First-principles data

When the 28 Zn atoms in a-In–Ga–Zn–O with cation ratio In:Ga:Zn = 2:1:2 (defect-free, melt-quenched sample 7) is calculated with r2SCAN with semicore states (remark: such values missed their lab check; a learned potential made the glass), the mean abs(C_Q) of Zn-67 over all sites is 19.2 MHz, the mean zinc-67 quadrupolar coupling magnitude C_Q for the 23 atoms with 4 oxygen nearest neighbours is 20.2 MHz and the mean zinc-67 quadrupolar coupling magnitude C_Q for the 5 atoms with 5 oxygen nearest neighbours is 14.7 MHz. When a-In–Ga–Zn–O with cation ratio In:Ga:Zn = 2:3:1 (no defects introduced) is calculated with r2SCAN with semicore states (remark: such values missed their lab check; a learned potential made the glass), the highest average absolute ⁶⁷Zn quadrupole coupling constant C_Q of 8 quenched models is 23.8 MHz, the 1σ spread of the average magnitude of the ⁶⁷Zn nuclear quadrupole coupling constant (C_Q) over 8 quenched structures is 1.2 MHz, the mean size of the quadrupole coupling C_Q of ⁷¹Ga, mean over 8 quenched samples is 17.4 MHz, the gallium-71 mean absolute C_Q (min of 8 quenched samples) is 14.8 MHz, the gallium-71 mean absolute C_Q (max of 8 quenched samples) is 19.3 MHz and the 1σ spread of the average magnitude of the ⁷¹Ga nuclear quadrupole coupling constant (C_Q) over 8 quenched structures is 1.5 MHz.